Simulation summary

Task: estimate the an independent-particle absorption spectrum (r2SCAN, shifted to G0W0's gap) result for ThNF (R-3m) (gap: G0W0, wavelength: 589, thickness: 500).
Answer: Abbe number Vd 27.9

Q: What does an independent-particle absorption spectrum (r2SCAN+rVV10, shifted to HSE06's gap) give for As2O3 (Fdd2) (gap: HSE06, wavelength: 589, thickness: 500)?
A: The Abbe number Vd is 27.6.

Task: estimate the an independent-particle absorption spectrum (r2SCAN, shifted to G0W0's gap) result for Ba(NH2)2 (C2/m) (gap: G0W0, wavelength: 589, thickness: 500).
Answer: Abbe number Vd 41.0

Task: estimate the an independent-particle absorption spectrum (r2SCAN+U, shifted to HSE06's gap) result for MnAgF3 (Cmcm, #63) (gap: HSE06, wavelength: 589, thickness: 500).
Answer: Abbe number Vd 31.8

Q: What does an independent-particle absorption spectrum (r2SCAN, shifted to HSE06's gap) give for MoKRb2F6 (Fm-3m, #225) (gap: HSE06, wavelength: 589, thickness: 500)?
A: The Abbe number Vd is 80.1.

Task: estimate the an independent-particle absorption spectrum (r2SCAN+rVV10, shifted to HSE06's gap) result for TeOF2 (P41) (gap: HSE06, wavelength: 589, thickness: 500).
Answer: Abbe number Vd 34.7

Task: estimate the an independent-particle absorption spectrum (r2SCAN, shifted to HSE06's gap) result for Eu4CaBr4F6 (I4/mmm, #139) (gap: HSE06, wavelength: 589, thickness: 500).
Answer: Abbe number Vd 26.1

Q: What does an independent-particle absorption spectrum (r2SCAN, shifted to HSE06's gap) give for t-hafnium oxide (gap: HSE06, wavelength: 589, thickness: 500)?
A: The Abbe number Vd is 50.1.

Task: estimate the an independent-particle absorption spectrum (r2SCAN, shifted to HSE06's gap) result for AuLi3S2 (P42/mcm, #132) (gap: HSE06, wavelength: 1550, thickness: 500).
Answer: Abbe number Vd 14.6

Task: estimate the an independent-particle absorption spectrum (r2SCAN, shifted to HSE06's gap) result for Li2ZnBO2(BO3) (Cmc21) (gap: HSE06, wavelength: 589, thickness: 500).
Answer: Abbe number Vd 63.3

Q: What does an independent-particle absorption spectrum (PBE, shifted to HSE06's gap) give for Tm4Ba3O9 (R3, #146) (gap: HSE06, wavelength: 589, thickness: 500)?
A: The Abbe number Vd is 39.3.

Task: estimate the an independent-particle absorption spectrum (r2SCAN+U, shifted to HSE06's gap) result for AuFeK2F6 (Fm-3m, #225) (gap: HSE06, wavelength: 589, thickness: 500).
Answer: Abbe number Vd 11.8

Task: estimate the an independent-particle absorption spectrum (r2SCAN, shifted to HSE06's gap) result for SnLuNa3O5 (C2/m, #12) (gap: HSE06, wavelength: 589, thickness: 500).
Answer: Abbe number Vd 38.3

Task: estimate the an independent-particle absorption spectrum (r2SCAN, shifted to HSE06's gap) result for TaCsB2O6 (Amm2, #38) (gap: HSE06, wavelength: 589, thickness: 500).
Answer: Abbe number Vd 35.8

Q: What does an independent-particle absorption spectrum (PBE, shifted to HSE06's gap) give for Er4Ba3O9 (R3, #146) (gap: HSE06, wavelength: 589, thickness: 500)?
A: The Abbe number Vd is 38.7.

Task: estimate the an independent-particle absorption spectrum (r2SCAN, shifted to HSE06's gap) result for silver sodium nitrite (Fdd2, #43) (gap: HSE06, wavelength: 589, thickness: 500).
Answer: Abbe number Vd 21.2

Q: What does an independent-particle absorption spectrum (r2SCAN, shifted to HSE06's gap) give for LiReO4 (P3121) (gap: HSE06, wavelength: 589, thickness: 500)?
A: The Abbe number Vd is 30.5.

Q: What does an independent-particle absorption spectrum (r2SCAN+rVV10, shifted to HSE06's gap) give for Sn3Li2O7 (C2/m, #12) (gap: HSE06, wavelength: 589, thickness: 500)?
A: The Abbe number Vd is 37.8.

Task: estimate the an independent-particle absorption spectrum (PBE, shifted to HSE06's gap) result for B-type thulium oxide (gap: HSE06, wavelength: 589, thickness: 500).
Answer: Abbe number Vd 50.6

Task: estimate the an independent-particle absorption spectrum (r2SCAN+U, shifted to HSE06's gap) result for VZrF6 (Fm-3m, #225) (gap: HSE06, wavelength: 589, thickness: 500).
Answer: Abbe number Vd 9.8

Q: What does an independent-particle absorption spectrum (r2SCAN, shifted to HSE06's gap) give for rubidium tetrafluoroborate (I41/amd, #141) (gap: HSE06, wavelength: 280, thickness: 500)?
A: The Abbe number Vd is 145.2.

Q: What does an independent-particle absorption spectrum (r2SCAN, shifted to HSE06's gap) give for ZnPdTeO6 (P312) (gap: HSE06, wavelength: 589, thickness: 500)?
A: The Abbe number Vd is 14.1.

Q: What does an independent-particle absorption spectrum (r2SCAN+rVV10, shifted to HSE06's gap) give for KAs4O6N3 (P6/mmm, #191) (gap: HSE06, wavelength: 589, thickness: 500)?
A: The Abbe number Vd is 26.2.

Task: estimate the an independent-particle absorption spectrum (r2SCAN, shifted to HSE06's gap) result for BaHgC2O6 (P21/c, #14) (gap: HSE06, wavelength: 589, thickness: 500).
Answer: Abbe number Vd 45.1

Q: What does an independent-particle absorption spectrum (r2SCAN+rVV10, shifted to HSE06's gap) give for rubidium tribromide (I4/mcm, #140) (gap: HSE06, wavelength: 589, thickness: 500)?
A: The Abbe number Vd is 3.2.

Task: estimate the an independent-particle absorption spectrum (r2SCAN+rVV10, shifted to HSE06's gap) result for KRbO (Pnma, #62) (gap: HSE06, wavelength: 589, thickness: 500).
Answer: Abbe number Vd 24.6

Q: What does an independent-particle absorption spectrum (r2SCAN+rVV10, shifted to HSE06's gap) give for rhombohedral lead zirconate (R3c, #161) (gap: HSE06, wavelength: 589, thickness: 500)?
A: The Abbe number Vd is 22.7.

Q: What does an independent-particle absorption spectrum (r2SCAN, shifted to HSE06's gap) give for LuTl2NaF6 (C2/m, #12) (gap: HSE06, wavelength: 589, thickness: 500)?
A: The Abbe number Vd is 37.1.